Simulation summary

HSE06 hybrid DFT predicts that B2O3 (I-42d) has a net magnetization of 0.0 μB/atom. r2SCAN+D4 gives CH3SCl5 (P-1) a net magnetization of 0.0 μB/atom. r2SCANh gives MoBe2ZnN4 (I-4) a net magnetization of 0.0 μB/atom. r2SCAN meta-GGA gives Ag2TeO6 (C2/m) a net magnetization of 0.0 μB/atom. DFT (PBE) gives AlCsGeSe4 (I222) a net magnetization of 0.0 μB/atom. r2SCAN+U gives MnMo(BO3)2 (R-3) a net magnetization of 0.3 μB/atom. r2SCAN+U predicts that Yb2VO4 (P21/c) (remark: the magnetic order is undecided) has a net magnetization of 0.0 μB/atom. r2SCAN meta-GGA gives Co4Y3Si11 (P4mm) a net magnetization of 0.0 μB/atom. r2SCAN meta-GGA gives Na2RuNbO6 (C2/m) a net magnetization of 0.0 μB/atom. r2SCAN+rVV10 gives Li2Sr4Mg6N7 (P3m1) a net magnetization of 0.0 μB/atom. r2SCAN+rVV10 predicts that Sr4TeS3 (R-3m) has a net magnetization of 0.0 μB/atom. r2SCAN+U gives Ni5Te2O12 (R3) a net magnetization of 0.0 μB/atom. DFT (PBE) gives Be7Se2Br10 (C222) a net magnetization of 0.0 μB/atom. r2SCAN meta-GGA predicts that Mg5BaP4 (P-3m1) has a net magnetization of 0.0 μB/atom. r2SCAN+rVV10 gives WLaN3 (Pna21) a net magnetization of 0.0 μB/atom. DFT (PBE) gives MnO2 (C2/m) a net magnetization of 0.2 μB/atom.